Computed values

Formula, Space group, Theory, Electronic density of states near the Fermi level (within about 0.4 eV) [states/eV per atom], Spin polarization ratio near the Fermi energy [%], Largest local magnetic moment (spin contribution) [μ_B]
CrTi5ZrN7 (chromium titanium zirconium nitride), R3m, DFT (PBEsol), 0.402, 1.21, 1.944
Ti-W-Nb-Co compound TiW2NbCo8, P3m1, r2SCAN meta-GGA, 1.108, -30.01, 1.735